According to LDA, Pb substituting for Al (next to 1 As and 3 P) in Al4P3As [Amm2] (1 in 16) has an a of 3.902 Å, a b lattice parameter of 7.820 Å, a unit cell dimension c of 11.04 Å, an average bond length at the dopant site (4 nearest neighbors) of 2.650 Å and a relative change in mean atomic volume of 2.027 %. At the r2SCAN+rVV10 level, PtCoNi6 [P4/mmm] shows a DOS within ~0.4 eV of EF of 1.087 states/eV per atom, a spin polarisation in the vicinity of the Fermi level of -70.70 % and a max. atomic spin moment ms of 2.107 Bohr magnetons. According to PBEsol, the m-ZrO2(001) surface (10.4 Å film) has a γ_surf of 1.52 J m⁻². As measured, ZrO2 (monoclinic, P21/c) has a mean surface energy of 3.4 J/m² (surface enthalpy, anhydrous surface, averaged over facets, calorimetry on nanoparticles). At the PBE+D3(BJ) level, a chlorine substitutional on tellurium (Cl(Te)) (site 3 of 4) in ordered W0.5Mo0.5Te2 [No. 11] (1 in 16) shows a ΔE_sub of -0.18 eV. According to r2SCAN, the Sn2AuIrZr2(11-20) surface [No. 160] (9.0 Å film) has a vacuum work function of 4.20 eV. According to PBE, the (110) surface of TaNb3 [Fm-3m] (7.0 Å film) has a nearest-neighbor distance averaged over all atoms of 2.811 Å, a slab thickness between the outermost nuclei of 4.588 Å and a minimum nearest-neighbour distance of 2.792 Å. At the LDA level, Cd4TeSe3 [P-43m] shows a K0 of 54 GPa. According to PBE, Al2NP [No. 160] has a formation energy of -0.65 eV atom⁻¹. According to PBE0, neutral copper at an interstitial site (Cu(i)) in Ge11Si [No. 156] (36-atom cell) (remark: doubtful) has a cell spin magnetic moment of 0.996 Bohr magnetons. At the PBE level, ordered CrSe0.5Te0.5 [No. 164] shows a DOS within ~0.4 eV of EF of 0.548 states/eV per atom, a spin polarisation in the vicinity of the Fermi level of 57.93 % and a max. atomic spin moment ms of 3.659 Bohr magnetons. At the revTPSS level, BeZrSi [No. 194] (remark: doubtful: it includes the strain energy of another functional's geometry) shows a formation energy of -0.83 eV atom⁻¹. At the MACE-MPA-0 (machine-learned potential) level, a two-dimensional (2D) nanosheet of Re2HfS3Se3 (remark: doubtful: the cell and its end members may not have kept one structure) shows a mixing energy relative to isostructural HfSSe and ReSSe sheets of -45.69 meV per atom. According to PBE, a carbon substitutional on nitrogen (C(N)) (next to 3 Sc and 3 Y) in ScYN2 [No. 12] (8.33% C) (remark: doubtful) has a cell spin magnetic moment of 0.111 Bohr magnetons and a max. atomic spin moment ms of 0.030 Bohr magnetons. According to r2SCAN, a silver substitutional on lithium (Ag(Li)) in VHfLi2O4 [No. 123] (25% Ag) has a DOS within ~0.4 eV of EF of 0.160 states/eV per atom, a spin polarisation in the vicinity of the Fermi level of 62.88 %, a cell spin magnetic moment of 4.932 Bohr magnetons and a max. atomic spin moment ms of 2.229 Bohr magnetons. At the PBE level, Fe substituting for Mn in V2Mn [P-3m1] (1 in 9) shows an a of 4.057 Å, a unit cell dimension c of 2.587 Å, an average bond length at the dopant site (14 nearest neighbors) of 2.689 Å and a relative change in mean atomic volume of -0.157 %. According to HSE06@PBE, a two-dimensional (2D) nanosheet of GaTe has a theoretical band gap Eg of 2.18 eV.